Calculated properties

PBEsol gives the band of the Si-O stretch of OH bonded to Hf and Si (one mode per cell) at the reacting site before the step O-Hf(NEtMe)(OH)2* + H2O → O-Hf(OH)3* + HNEtMe (earlier: Hf(NEtMe)4 binds at O-H and loses NEtMe as HNEtMe, then H2O replaces the grafted group's NEtMe with OH, releasing HNEtMe (twice)) on alpha-cristobalite SiO2 (101) surface carrying 4.9 × 10¹⁴ single silanols/cm² (1.6 nm² cell) (remark: such values missed their lab check in r2SCAN+rVV10) a harmonic wavenumber of 838 cm-1. HSE06 predicts that a defect pair of niobium incorporated on the hafnium sublattice and calcium incorporated on the hafnium sublattice in m-hafnia (in its lowest form at each charge) (remark: not checked against measurements) has a change in formation energy at a hydrostatic volume change of -1.5% (charge -1, Fermi level at the valence band top) of 78 meV, a change in formation energy at a hydrostatic volume change of +1.5% (charge -1, Fermi level at the valence band top) of -74 meV, a change in formation energy at -2% biaxial strain in the (001) plane (charge -1, Fermi level at the valence band top) of 242 meV, a change in formation energy at +2% biaxial strain in the (001) plane (charge -1, Fermi level at the valence band top) of -250 meV, a change in formation energy at -1% strain under uniaxial stress along [100] (charge -1, Fermi level at the valence band top) of 69 meV and a change in formation energy at +1% strain under uniaxial stress along [100] (charge -1, Fermi level at the valence band top) of -74 meV. HISS predicts that Al on Ge's site next to Ga on Ge's site in diamond-cubic Ge (Fd-3m) (net spin 1 μB at charge -1 and 0 μB at charge -2) (remark: the pair isn't bound at some charges) has a mass-weighted displacement ΔQ between the charge states (-1/-2) of 2.10 amu^½ Å and a largest displacement of an atom between the charge states (-1/-2) of 0.14 Å. HSE06 predicts that chromium incorporated on the titanium sublattice in antiferrodistortive STO (charge +1, spin 1/2, about C1 symmetry, nucleus: O with 1 Cr at 1.76 Å, 1 Ti at 2.26 Å and 3 Sr at 2.60 to 2.80 Å, 1.76 Å from the atom with the most spin) (remark: some of the distortion may be the host's own) has an isotropic ¹⁷O hyperfine coupling a of 6.47 MHz, an axial ¹⁷O hyperfine coupling b (A∥ = a + 2b) of -4.29 MHz, a quadrupole coupling eQVzz/h of ¹⁷O of -2.84 MHz, a field-gradient asymmetry η of 0.59, a net spin on the atom (in its Voronoi cell) of -0.076 electrons and a net s spin on the atom (in its PAW sphere) of -0.002 electrons. r2SCAN+rVV10 predicts that GaN(10-10) (initially clean) + 9.1 HBr(ads) per nm² (0.99 nm² cell) (remark: a rebuilt layer, which a real surface needn't reach; from a provisional projection) has a mean H-N ICOHP (added H bonded to 1 N) of -8.64 eV and a mean H-N bond order ICOBI (added H bonded to 1 N) of 0.83. HSE06 ΔSCF on r2SCAN+rVV10 geometries gives a C atom (in C6H15InN; bonded to 3 H and N; one of 2 alike) of the adsorbed product of the step O-H* + InMe2(dmp) → O-InMe(dmp)* + CH4 (dmp = 3-dimethylaminopropyl) on hydroxylated wurtzite ZnO(0001) (5.6 bridging OH/nm²) (coverage 0.92 per nm²) (remark: not checked against measurements; the slab has an unscreened polarization field; the product may have lower forms) a core-level C 1s binding-energy shift (relative to C bonded to 3 H and N in gaseous InMe2(dmp)) of -2.23 eV. HSE06 predicts that a defect pair of substitutional sulfur and substitutional sulfur in diamond cubic silicon (charge +1, spin 1/2, about D3d symmetry, nucleus: S with 3 Si at 2.29 to 2.30 Å, part of the defect, 2.29 Å from the atom with the most spin, mean of 2 alike) (remark: probably depends on the cell's size; sensitive to the k-mesh; the isotropic part lacks core polarization) has an isotropic ³³S hyperfine coupling a of 105 MHz and an axial ³³S hyperfine coupling b (A∥ = a + 2b) of 0.93 MHz. B3LYP-D4/C-PCM with no outer waters predicts that the [LaF2(OH)(H2O)5] species in an aqueous medium (distorted square antiprismatic, singlet) has a shortest bond length from La to F of 2.307 Å, a longest bond length from La to F of 2.312 Å, a bond length from La to hydroxide of 2.553 Å, a shortest bond length from La to water of 2.683 Å and a longest bond length from La to water of 2.947 Å. a mean-field microkinetic model on rev-vdW-DF2 (worse than guessing on published processes) predicts that thermal ALD of CuAl on Al/Cu-terminated η2-CuAl(001) (axes b < c < a) from [CuI]3, then Al(CH3)3, then H2 (doses: 10 Pa for 2 s then 100 Pa for 10 s then 100 Pa for 10 s, with 5 s purges) (remark: this model missed its lab check; growth may be false or begin too cold, as the functionals may put it too far downhill; growth from the precursor alone may be false; saturation is unsure, as dense layers rebuild the surface; by-products leave only because the model's crowding weakens their binding; unlimited, CVD-like growth from an endless supply of gas, off the film's composition, with solid C favoured) has a net Al growth per cycle (300 °C) of 3.5 atoms/nm², a net Cu growth per cycle (300 °C) of 2600 atoms/nm², a net Al growth per cycle (400 °C) of 42 atoms/nm² and a net Cu growth per cycle (400 °C) of 86000 atoms/nm². r2SCAN gives polar orthorhombic (Pca21) ZrO2 with Ge on 6.25% of the cation sites and Sn on 6.25% of the cation sites (stress-free, one quasi-random Zr28Ge2Sn2O64 cell) (remark: not checked against measurements) a calculated band gap (counting any defect levels) of 4.41 eV. LAK on r2SCAN geometries predicts that an O atom (bonded to 1 In and 2 Ga; 2.99 Å from the defect) at an O vacancy holding one H (charge +1; as H on metal; the missing O was bonded to 1 In and 2 Ga; nearest metals Ga at 1.7 Å, In at 2.0 Å, Ga at 2.6 Å, Ga at 3.3 Å and In at 3.4 Å) in In-Ga-O in the amorphous phase (In:Ga at. ratio 1:2) (remark: such values missed their lab check; a learned potential made the glass) has a quadrupole coupling C_Q of ¹⁷O of 5.21 MHz. r2SCAN on HSE06 geometries gives Zn on Ge's site in rutile GeO2 (P42/mnm) (charge +1, spin 3/2, about C2h symmetry, nucleus: Zn with 6 O at 1.95 to 2.06 Å, part of the defect, 2.06 Å from the atom with the most spin) (remark: the isotropic part lacks core polarization) an isotropic ⁶⁷Zn hyperfine coupling a of -19.4 MHz and an axial ⁶⁷Zn hyperfine coupling b (A∥ = a + 2b) of -5.37 MHz. transition-state theory on PBEsol with r2SCAN+rVV10's prefactor predicts that a single Cl adatom on Ir(100) (remark: the same calculation in r2SCAN+rVV10 missed its lab check on barriers; only a scale, as the barrier is under 3 kT) has a rate per path of hopping in the easiest direction (400 °C) of 4.7e+11 s⁻¹. HSE06 on r2SCAN geometries gives a Zn atom (bonded to 4 O at 1.89 to 2.10 Å) in amorphous In-Zn oxide (In:Zn = 2:1) (defect-free, quenched sample 6) (remark: such values missed their lab check; a learned potential made the glass) a quadrupole coupling C_Q of ⁶⁷Zn of -27.4 MHz. optB86b-vdW predicts that the WSSe/WSSe bilayer (AbA BcB, bottom layer Se-W-S, top layer S-W-Se, both read upward) (at +4% biaxial strain, sites lettered from the bottom, anions in capitals) (remark: not checked against measurements) has a valence band maximum relative to the vacuum above of -4.612 eV and a conduction band minimum relative to the vacuum above of -4.194 eV. ωB97M-V//ωB97X-D3(BJ) predicts that the reaction of Ru(OH)Cl(CO)3 with H2O to form Ru(OH)2(CO)3 and HCl in the gas phase (remark: this method missed its lab check on transition metals' reaction enthalpies) has a reaction enthalpy at 298 K of 90.2 kJ/mol, a Gibbs energy of reaction at 100 °C and 1 bar of 91.1 kJ/mol, a Gibbs energy of reaction at 200 °C and 1 bar of 91.1 kJ/mol, a Gibbs energy of reaction at 300 °C and 1 bar of 90.9 kJ/mol and a Gibbs energy of reaction at 400 °C and 1 bar of 90.5 kJ/mol.